{"compound": "CaCuAl(100) surface", "space_group": "Pnma", "system": "3.5 Å film", "method": "r2SCAN+D3(BJ)-ATM", "remark": "doubtful", "mean density of states in a window of roughly ±0.2 eV centred on E_F [states/eV per atom]": 0.526}
{"compound": "NbNi2Si2", "space_group": "I4/mmm", "system": "(100) surface, 7.2 Å film", "method": "DFT-LDA", "mean density of states in a window of roughly ±0.2 eV centred on E_F [states/eV per atom]": 0.804}
{"compound": "Sc2Co2Zn(100) surface", "space_group": "Immm", "system": "7.9 Å film", "method": "DFT (PBEsol)", "mean density of states in a window of roughly ±0.2 eV centred on E_F [states/eV per atom]": 0.816}
{"compound": "TiV5Mn4", "space_group": "P4/mmm", "system": "(110) surface, 8.1 Å film", "method": "HSEsol", "mean density of states in a window of roughly ±0.2 eV centred on E_F [states/eV per atom]": 0.580}
{"compound": "TiNiZnIn(110) surface", "space_group": "F-43m", "system": "4.4 Å film", "method": "r2SCAN meta-GGA", "mean density of states in a window of roughly ±0.2 eV centred on E_F [states/eV per atom]": 0.976}
{"compound": "FePd6Zn5(100) surface", "space_group": "C2/m", "system": "6.5 Å film", "method": "PBEsol+SOC", "mean density of states in a window of roughly ±0.2 eV centred on E_F [states/eV per atom]": 0.516, "maximum site-projected spin moment [μ_B]": 3.114, "largest orbital moment magnitude on any atom [μ_B]": 0.028}
{"compound": "Co3Ge2", "space_group": "R-3m", "system": "(10-11) surface, 4.2 Å film", "method": "DFT (PBEsol)", "mean density of states in a window of roughly ±0.2 eV centred on E_F [states/eV per atom]": 1.144, "spin polarisation near the Fermi level [%]": -45.23, "maximum site-projected spin moment [μ_B]": 1.460}
{"compound": "V2CoPd(110) surface", "space_group": "P4/mmm", "system": "3.7 Å film", "method": "MS-PBEl", "mean density of states in a window of roughly ±0.2 eV centred on E_F [states/eV per atom]": 1.431}
{"compound": "ScZr4Co5(101) surface", "space_group": "P4/mmm", "system": "9.2 Å film", "method": "r2SCAN meta-GGA", "mean density of states in a window of roughly ±0.2 eV centred on E_F [states/eV per atom]": 0.501, "spin polarisation near the Fermi level [%]": 43.92, "maximum site-projected spin moment [μ_B]": 1.561}
{"compound": "Ta3TiC4", "space_group": "R-3m", "method": "r2SCAN meta-GGA", "mean density of states in a window of roughly ±0.2 eV centred on E_F [states/eV per atom]": 0.287}
{"compound": "Rh3Pt(100) surface", "space_group": "I4/mmm", "system": "9.5 Å film", "method": "DFT-LDA", "mean density of states in a window of roughly ±0.2 eV centred on E_F [states/eV per atom]": 1.791}
{"compound": "Ti2NbCN2", "space_group": "I4mm", "system": "(110) surface, 10.7 Å film", "method": "DFT (PBEsol)", "mean density of states in a window of roughly ±0.2 eV centred on E_F [states/eV per atom]": 0.375}